DFT results

Compound	Symmetry	Theory	Result
NaClF6	C2/m	r²SCAN shifted to the HSE06 gap	refractive index nb at 589 nm 1.78; n (λ = 589 nm, E at 8° to c) 1.79; refractive index at 589 nm nearly normal to the bc plane 1.80
C16H8In2O10	I4_122	r²SCAN+rVV10 shifted to the HSE06 gap	no(589 nm) 1.45; refractive index along the c axis at 589 nm 1.60
BaYAgS3	P21/m	r²SCAN+rVV10 shifted to the HSE06 gap	refractive index for 589 nm light polarised at an angle of 26° to the a-axis 2.50; refractive index nb at 589 nm 2.53; n (λ = 589 nm, E at 42° to c) 2.54
CoC4O4·4H2O	C2/c	r²SCAN+U+rVV10 shifted to the HSE06 gap	refractive index along c* at a wavelength of 589 nm 1.52; refractive index along the a axis at 589 nm 1.90; refractive index nb at 589 nm 1.95
C6H4Cl2CoN2	Pnma	r²SCAN+rVV10 shifted to the HSE06 gap	refractive index along the a axis at 589 nm 1.75; refractive index nb at 589 nm 1.60; refractive index along the c axis at 589 nm 1.90
PbAl2I2Br6	C2/m	r²SCAN shifted to the HSE06 gap with spin–orbit coupling	refractive index nb at 589 nm 1.92; n (λ = 589 nm, E at 11° to c) 2.03; refractive index for 589 nm light polarised at an angle of 18° to the a-axis 2.10
Hf2SnF11	Ibam	r²SCAN shifted to the HSE06 gap	refractive index along the a axis at 589 nm 1.34; refractive index nb at 589 nm 1.17; refractive index along the c axis at 589 nm 1.11
C8H10CuN4O6	P-1	r²SCAN+rVV10 shifted to the HSE06 gap	refractive index at 589 nm nearly normal to the bc plane 1.49; n (λ = 589 nm, E at 7° to c) 1.86; real part of the refractive index at 589 nm with the electric field 9° off the b axis 1.93
NaPb2ICl4	C2/m	r²SCAN shifted to the HSE06 gap with spin–orbit coupling	n (λ = 589 nm, E at 23° to c) 2.19; refractive index nb at 589 nm 2.52; refractive index for 589 nm light polarised at an angle of 44° to the a-axis 2.62
BiAlTeO6	P-31c	r²SCAN shifted to the HSE06 gap with spin–orbit coupling	no(589 nm) 2.16; refractive index along the c axis at 589 nm 2.20
Na2Sr3PuO6	C2/m	r²SCAN shifted to the HSE06 gap	real part of the refractive index at 589 nm with the electric field 3° off the b axis 1.82; refractive index for 589 nm light polarised at an angle of 4° to the a-axis 1.83; refractive index at 589 nm nearly normal to the ab plane 1.88
C17H10ClN3O2	P-1	r²SCAN+rVV10 shifted to the HSE06 gap	real part of the refractive index at 589 nm with the electric field 24° off the b axis 1.58; refractive index for 589 nm light polarised at an angle of 28° to the a-axis 2.02; n (λ = 589 nm, E at 28° to c) 2.53
K2Np3TiO12	R-3m	r²SCAN shifted to the HSE06 gap	no(589 nm) 2.14; refractive index along the c axis at 589 nm 2.15
CuCrO4	Imma	r²SCAN+rVV10 shifted to the HSE06 gap	refractive index along the a axis at 589 nm 2.43; refractive index nb at 589 nm 2.39; refractive index along the c axis at 589 nm 2.22
K2AgAuH6	I4/mmm	r²SCAN shifted to the HSE06 gap	no(589 nm) 3.05; refractive index along the c axis at 589 nm 2.23
NaSbI4	C2/m	r²SCAN+rVV10 shifted to the HSE06 gap	n (λ = 589 nm, E at 15° to c) 2.89; refractive index for 589 nm light polarised at an angle of 45° to the a-axis 2.92; refractive index nb at 589 nm 3.05